crystal, case, theory, remark, result
free-standing (001) slab of polar orthorhombic (Pca21) ZrO2 with 3 cation layers, "polar along c, F⁻ addition (positive face) paired with O-to-F exchange (negative face), 1 of each per cell, in-plane area 27 Å²", r2SCAN+rVV10, not checked against measurements, spacing between cation layers 1 and 2 (counted from the polarization's positive face) 2.421 Å; spacing between cation layers 2 and 3 (counted from the polarization's positive face) 2.491 Å
"slab model of the tetragonal Hf0.5Zr0.5O2 (001) surface (P42/nmc, free-standing, 6 cation layers)", "1 peroxo-type O adatom(s) per 26 Å² surface cell on each side, layer-by-layer Hf/Zr ordering, indices of the 3.6 × 3.6 × 5.2 Å bulk cell", r2SCAN+rVV10, not checked against measurements, "spacing between cation layers 1 and 2 (counted from the surface, mean of both faces) 2.601 Å; spacing between cation layers 2 and 3 (counted from the surface, mean of both faces) 2.604 Å; spacing between cation layers 3 and 4 (counted from the surface, mean of both faces) 2.601 Å"
"substrate-free HfO2 film 6 cation layers thick, cut parallel to the (001) plane of the antipolar Pbca crystal", "indexed with a = 10.0 Å, b = 5.2 Å, c = 5.0 Å, slab cell relaxed in plane, per-area values normalized to the as-cut area, no adsorbates", r2SCAN+rVV10, not checked against measurements, "spacing between cation layers 1 and 2 (counted from the surface, mean of both faces) 2.272 Å; spacing between cation layers 2 and 3 (counted from the surface, mean of both faces) 2.573 Å; spacing between cation layers 3 and 4 (counted from the surface, mean of both faces) 2.522 Å"